DFT results

With r2SCAN, we obtain for an added Ag atom in a-SiO$_{2}$ (charge state -1, averaged over the lowest-energy site in each cell) (remark: this method missed its lab check; a learned potential made the glass) a separation of the silver atom from its closest neighbor of 2.41 Å.